DFT results

Zn3RhPt2Zr3 in P-62m / PET-OMAD-S (machine-learned potential) / modulus of rigidity (Hill average): 57.26 GPa / Hill-averaged Young's modulus: 152.4 GPa / elastic modulus C11: 236.1 GPa / elastic modulus C12: 128.8 GPa / elastic modulus C13: 120.6 GPa / elastic modulus C33: 167.9 GPa
Cu2AgAu3 in P4/mmm / EAM (force field) / modulus of rigidity (Hill average): 36.36 GPa / Hill-averaged Young's modulus: 99.86 GPa / elastic modulus C11: 201.3 GPa / elastic modulus C12: 93.98 GPa / elastic modulus C13: 118.7 GPa / elastic modulus C33: 135.1 GPa
Cd2Zn2SSe2Te in P1 / Stillinger-Weber (force field) / modulus of rigidity (Hill average): 31.60 GPa / Hill-averaged Young's modulus: 81.25 GPa / highest Γ-point phonon frequency of the simulation cell: 414.8 cm^-1 / enthalpy of mixing ΔH_mix from the I-4 end members Zn4SSe2Te and Cd4SSe2Te: 8.955 meV atom⁻¹ / Poisson's ratio (Hill): 0.286 / v_L (polycrystal): 4.413 km/s
Li3NaCl3Br in Pm-3m / MACE-MPA-0+D3(BJ) (machine-learned potential) / modulus of rigidity (Hill average): 23.17 GPa / Hill-averaged Young's modulus: 57.47 GPa / elastic modulus C11: 70.58 GPa / elastic modulus C12: 19.97 GPa / elastic modulus C44: 21.85 GPa / highest Γ-point phonon frequency of the simulation cell: 276.6 cm^-1
K4ZnNiSe4 in C2/m / GGA-PBEsol / modulus of rigidity (Hill average): 13.89 GPa / Hill-averaged Young's modulus: 36.03 GPa / highest Γ-point phonon frequency of the simulation cell: 274.4 cm^-1 / Poisson's ratio (Hill): 0.296 / v_L (polycrystal): 3.564 km/s / isotropic aggregate V_S: 1.917 km/s
Ba2CaLaSb2 in P-4m2 / PET-MAD-S 1.6 (machine-learned potential) (remark: doubtful: the cell is unstable against strain in DFT) / modulus of rigidity (Hill average): 18.81 GPa / Hill-averaged Young's modulus: 47.56 GPa / elastic modulus C11: 53.89 GPa / elastic modulus C12: 23.94 GPa / elastic modulus C13: 19.96 GPa / elastic modulus C33: 67.94 GPa
Cs2PbClBr5 in I4mm / GGA-PBEsol / modulus of rigidity (Hill average): 5.80 GPa / Hill-averaged Young's modulus: 14.82 GPa / elastic modulus C11: 20.57 GPa / elastic modulus C12: 4.99 GPa / elastic modulus C13: 8.26 GPa
kesterite SnCu2BeSe4 / GGA-PBEsol / modulus of rigidity (Hill average): 29.98 GPa / Hill-averaged Young's modulus: 78.69 GPa / elastic modulus C11: 95.95 GPa / elastic modulus C12: 57.59 GPa / elastic modulus C13: 56.82 GPa / elastic modulus C33: 94.67 GPa
half-Heusler SnRhTa / r²SCAN / modulus of rigidity (Hill average): 75.82 GPa / Hill-averaged Young's modulus: 199.6 GPa / elastic modulus C11: 271.6 GPa / elastic modulus C12: 135.4 GPa / elastic modulus C44: 81.46 GPa
GeSi5 in P2/m / GGA-PBEsol / modulus of rigidity (Hill average): 60.17 GPa / Hill-averaged Young's modulus: 147.6 GPa / Poisson's ratio (Hill): 0.226 / theoretical Vickers hardness (H_v, empirical model): 9.086 GPa / v_L (polycrystal): 7.682 km/s
K2PdSe2 in Cmc21 / GGA-PBEsol / modulus of rigidity (Hill average): 11.49 GPa / Hill-averaged Young's modulus: 30.56 GPa / Poisson's ratio (Hill): 0.330 / v_L (polycrystal): 3.293 km/s / isotropic aggregate V_S: 1.659 km/s
Rb2AuCuSe2 in C2/m / rev-vdW-DF2 / modulus of rigidity (Hill average): 5.52 GPa / Hill-averaged Young's modulus: 14.96 GPa / Poisson's ratio (Hill): 0.354 / v_L (polycrystal): 2.275 km/s / isotropic aggregate V_S: 1.081 km/s